Calculated properties

crystal	space group	method	onset of direct absorption at 1 per μm [eV]	theoretical onset above band gap [eV]	onset of direct absorption at 10 per μm [eV]	direct absorption at 589 nm [per μm]	efficiency of an ideal solar cell 0.5 μm thick by direct absorption [%]
HfSrS3	R-3	r2SCAN+rVV10 shifted to the HSE06 gap	3.50	0.13	3.55	0.00	1.2